Formula; Symmetry; Case; Theory; Remark; Highest optical phonon frequency at Γ [cm^-1]
TaVSn2; I4mm; at 3 GPa; PBEsol; without LO-TO splitting; 230
AlScN2; C2/m; -; r2SCAN; without LO-TO splitting; 784
NiPtAl2; P4/mmm, tetragonal; -; HSE06; without LO-TO splitting; 340
In2SbPS6; Pmn21, orthorhombic; -; PBEsol; without LO-TO splitting; 470
InGa2N2As; P3m1, trigonal; +1.2% isotropic strain within the (10-10) plane; PBEsol; without LO-TO splitting; 611
Pt2B; P63/mmc, hexagonal; applied [0001]–[11-20] shear of +3.38%; r2SCAN; without LO-TO splitting; 522
Al2TeS4; C2/m, monoclinic; constrained to the Ga2TeS4 lattice; r²SCAN+D3(BJ); without LO-TO splitting; 545
PbSi6C7; I-4m2, tetragonal; -; PET-OMAD-S (machine-learned potential); without LO-TO splitting; 875
Ti4CSb2P; P-3m1, trigonal; -; HSE06; without LO-TO splitting; 514
GaAlP2; P-4m2, tetragonal; -; PBEsol; without LO-TO splitting; 451
Ta2VC3; P4/nmm, tetragonal; -; HSE06; without LO-TO splitting; 771
KB3S5; P1; -; MACE-MPA-0 (machine-learned potential); without LO-TO splitting; 852